Computed values

r2SCAN+rVV10 predicts that Ag₈Hg₇Sb₈Se₁₆W in P1 has a crystal density of 7.17 g cm⁻³, an energy relative to competing phases of 180 meV atom⁻¹, an E_coh of 2.65 eV/atom and a DOS at the Fermi level of 0.18 per eV per atom.
r2SCAN gives ZrP (zirconium monophosphide) in Fm3̄m a crystal density of 5.48 g cm⁻³, an E_coh of 6.05 eV/atom and a DOS at the Fermi level of 0.454 per eV per atom. Experimentally, ZrP (Fm-3m) has a density of 5.43 g/cm³ (α, X-ray).
r2SCAN gives Pd₄Si in Cmmm a crystal density of 9.95 g cm⁻³, an energy relative to competing phases of 20 meV atom⁻¹, an E_coh of 4.69 eV/atom and a DOS at the Fermi level of 0.37 per eV per atom. Experiment gives Pd4Si (amorphous) a density of 10.25 g/cm³.
r2SCAN gives Ba₃IrO₇Ti in Cmcm a crystal density of 7.39 g cm⁻³, an energy relative to competing phases of 12 meV atom⁻¹, an E_coh of 5.84 eV/atom and a DOS at the Fermi level of 0.25 per eV per atom.
r2SCAN+rVV10 gives NbPV in Pnma a crystal density of 6.98 g cm⁻³, an energy relative to competing phases of -90 meV atom⁻¹, an E_coh of 6.10 eV/atom and a DOS at the Fermi level of 0.60 per eV per atom.
rev-vdW-DF2 gives F₄MgSn in C2 a crystal density of 4.25 g cm⁻³ and an energy relative to competing phases of 41 meV atom⁻¹.
r2SCAN gives Na₄NpSe₅ in I4/m a crystal density of 4.75 g cm⁻³, an energy relative to competing phases of 104 meV atom⁻¹ and an E_coh of 3.39 eV/atom.
r2SCAN predicts that CuGa₁₅O₄₈Si₁₆ in P31m has a crystal density of 4.24 g cm⁻³, an energy relative to competing phases of 109 meV atom⁻¹ and an E_coh of 5.63 eV/atom.
r2SCAN gives InMg₂N₄Sb in Pmn2₁ a crystal density of 5.09 g cm⁻³, an energy relative to competing phases of 7 meV atom⁻¹ and an E_coh of 3.89 eV/atom.
r2SCAN gives In₂O₅Sn in Pnma a crystal density of 7.07 g cm⁻³, an energy relative to competing phases of 77 meV atom⁻¹ and an E_coh of 4.56 eV/atom.
r2SCAN+rVV10 predicts that C₆₄O₆₄Ru₁₅Zn in C2/m has a crystal density of 2.56 g cm⁻³, an energy relative to competing phases of 270 meV atom⁻¹ and an E_coh of 6.07 eV/atom.
optB86b-vdW predicts that PdSeTe in P3̄m1 has a crystal density of 7.77 g cm⁻³, an energy relative to competing phases of 25 meV atom⁻¹ and a DOS at the Fermi level of 0.47 per eV per atom.
r2SCAN gives Ac₂BiO₂ in I4/mmm a crystal density of 8.84 g cm⁻³, an energy relative to competing phases of -106 meV atom⁻¹, an E_coh of 5.89 eV/atom and a DOS at the Fermi level of 0.17 per eV per atom.
r2SCAN predicts that hcp dysprosium (no spin) has a crystal density of 8.44 g cm⁻³ and a DOS at the Fermi level of 1.618 per eV per atom. In experiments on Dy (hcp, P63/mmc), the density is 8.56 g/cm³ (293 K).
r2SCAN predicts that D0a Cu₃Ti has a crystal density of 7.86 g cm⁻³, an energy relative to competing phases of 7 meV atom⁻¹, an E_coh of 4.19 eV/atom and a DOS at the Fermi level of 0.64 per eV per atom.
r2SCAN+rVV10 predicts that HfSnS3 in Pnma has a crystal density of 5.52 g cm⁻³, an energy relative to competing phases of -12 meV atom⁻¹ and an E_coh of 5.18 eV/atom. In the lab, it shows a density of 5.578 g/cm³ (orthorhombic, calculated from X-ray cell).
r2SCAN+rVV10 predicts that GaSc₄Te in P4/nmm has a crystal density of 4.78 g cm⁻³, an energy relative to competing phases of 55 meV atom⁻¹, an E_coh of 4.44 eV/atom and a DOS at the Fermi level of 0.47 per eV per atom.
r2SCAN+rVV10 predicts that smithite (AgAsS₂) has a crystal density of 4.95 g cm⁻³, an energy relative to competing phases of 7 meV atom⁻¹ and an E_coh of 3.27 eV/atom. Experiment gives AgAsS2 (C2/c) a density of 4.88 g/cm³ (smithite).
r2SCAN gives Ge₂LaPd₂ in I4/mmm a crystal density of 8.48 g cm⁻³, an energy relative to competing phases of -26 meV atom⁻¹, an E_coh of 4.86 eV/atom and a DOS at the Fermi level of 0.52 per eV per atom.
r2SCAN predicts that Mo₂V₄W₅ in C2/m has a crystal density of 13.35 g cm⁻³, an energy relative to competing phases of 10 meV atom⁻¹, an E_coh of 6.44 eV/atom and a DOS at the Fermi level of 0.51 per eV per atom.
r2SCAN gives Sc7Rh2Te2 in Imm2 a crystal density of 5.31 g cm⁻³, an energy relative to competing phases of 4 meV atom⁻¹, an E_coh of 4.87 eV/atom and a DOS at the Fermi level of 0.74 per eV per atom.
r2SCAN predicts that Fe₈MnNb₃ in R3m has a crystal density of 8.06 g cm⁻³, an energy relative to competing phases of 4 meV atom⁻¹, an E_coh of 5.04 eV/atom and a DOS at the Fermi level of 0.73 per eV per atom.
r2SCAN+rVV10 predicts that Cd₂GaLiTe₄ in I4̄ has a crystal density of 5.31 g cm⁻³, an energy relative to competing phases of 4 meV atom⁻¹ and an E_coh of 2.78 eV/atom.
r2SCAN gives GeTi in Pnma a crystal density of 6.27 g cm⁻³, an energy relative to competing phases of 36 meV atom⁻¹, an E_coh of 4.90 eV/atom and a DOS at the Fermi level of 0.22 per eV per atom. Experiment gives GeTi (orthorhombic, Pmm2) a density of 5.86 g/cm³.
r2SCAN gives IrPTe in Pbca a crystal density of 10.25 g cm⁻³, an energy relative to competing phases of 36 meV atom⁻¹ and an E_coh of 4.81 eV/atom.
PBEsol predicts that Ba3Al2Sn2 in Immm has a crystal density of 4.83 g cm⁻³, an energy relative to competing phases of 14 meV atom⁻¹ and a DOS at the Fermi level of 0.40 per eV per atom.
r2SCAN predicts that S₃SbSc in Pnma has a crystal density of 3.69 g cm⁻³, an energy relative to competing phases of 1 meV atom⁻¹ and an E_coh of 4.34 eV/atom.
r2SCAN gives LaNaSb in P6₃/mmc a crystal density of 5.19 g cm⁻³, an energy relative to competing phases of 149 meV atom⁻¹, an E_coh of 3.39 eV/atom and a DOS at the Fermi level of 0.76 per eV per atom.
r2SCAN gives CuLuS₃Sr in Cmcm a crystal density of 5.55 g cm⁻³, an energy relative to competing phases of -46 meV atom⁻¹ and an E_coh of 5.07 eV/atom.
r2SCAN predicts that GaY in Cmcm has a crystal density of 5.51 g cm⁻³, an energy relative to competing phases of -35 meV atom⁻¹, an E_coh of 4.25 eV/atom and a DOS at the Fermi level of 0.53 per eV per atom.
r2SCAN+U gives Li₄Mn₃O₇ in P1̄ a crystal density of 4.08 g cm⁻³ and an energy relative to competing phases of 28 meV atom⁻¹.
r2SCAN+rVV10 predicts that Lu₃Pd₄Si₄ in Immm (no spin) has a crystal density of 9.16 g cm⁻³, an E_coh of 5.55 eV/atom and a DOS at the Fermi level of 0.504 per eV per atom.